| crystal | symmetry | functional | result |
|---|---|---|---|
| HfCo12B6 | R-3m | DFT-r2SCAN | Hf-site μ_spin magnitude (incl. SOC) 0.17 Bohr magnetons; total spin magnetization with SOC 9.33 μB per formula unit |
| TiTaVRh | P4mm | DFT-r2SCAN | V-site μ_spin magnitude (incl. SOC) 0.90 Bohr magnetons |
| RhPt2 | Cmcm | DFT-r2SCAN | Rh-site μ_spin magnitude (incl. SOC) 0.77 Bohr magnetons; Pt-site μ_spin magnitude (incl. SOC) 0.31 Bohr magnetons; total spin magnetization with SOC 1.33 μB per formula unit |
| Sc5Ge2Sb | I4/mcm | DFT-r2SCAN | Sc-site μ_spin magnitude (incl. SOC) 0.23 Bohr magnetons; total spin magnetization with SOC 2.08 μB per formula unit |
| Tl2PbRuF8 | P2/m | DFT-r2SCAN | Ru-site μ_spin magnitude (incl. SOC) 1.12 Bohr magnetons |
| Cs2AgAmBr6 | Fm-3m | r2SCAN+rVV10 | Am-site μ_spin magnitude (incl. SOC) 5.66 Bohr magnetons |
| U6Fe16Si7C | Fm-3m | DFT-r2SCAN | U-site μ_spin magnitude (incl. SOC) 1.62 Bohr magnetons; C-site μ_spin magnitude (incl. SOC) 0.24 Bohr magnetons; total spin magnetization with SOC 22.89 μB per formula unit |
| NiPd2Pt3 | C2/c | DFT-r2SCAN | Ni-site μ_spin magnitude (incl. SOC) 1.21 Bohr magnetons; Pd-site μ_spin magnitude (incl. SOC) 0.21 Bohr magnetons; Pt-site μ_spin magnitude (incl. SOC) 0.25 Bohr magnetons; total spin magnetization with SOC 2.27 μB per formula unit |
| NiPaSn2S5 | Cmc2_1 | r2SCAN+rVV10 | Ni-site μ_spin magnitude (incl. SOC) 0.76 Bohr magnetons |
| BaCo2SbF8 | P-1 | r2SCAN+U | Co-site μ_spin magnitude (incl. SOC) 2.24 Bohr magnetons; total spin magnetization with SOC 5.00 μB per formula unit |
| KRaCuF6 | P312 | DFT-r2SCAN | Cu-site μ_spin magnitude (incl. SOC) 1.22 Bohr magnetons |
| Th3PuO8 | R-3m | r2SCAN+U | Pu-site μ_spin magnitude (incl. SOC) 3.51 Bohr magnetons; total spin magnetization with SOC 3.86 μB per formula unit |
| FrNpTe2 | P63/mmc | r2SCAN+rVV10 | Np-site μ_spin magnitude (incl. SOC) 3.73 Bohr magnetons; total spin magnetization with SOC 3.88 μB per formula unit |
| LaTh2PuS4 | P2/m | DFT-r2SCAN | Pu-site μ_spin magnitude (incl. SOC) 4.80 Bohr magnetons |
| Ti3TeI4Br3 | P3m1 | r2SCAN+U+rVV10 | Ti-site μ_spin magnitude (incl. SOC) 0.90 Bohr magnetons |
| Pb2MgIrO6 | P21/c | DFT-r2SCAN | Ir-site μ_spin magnitude (incl. SOC) 0.84 Bohr magnetons; O-site μ_spin magnitude (incl. SOC) 0.13 Bohr magnetons |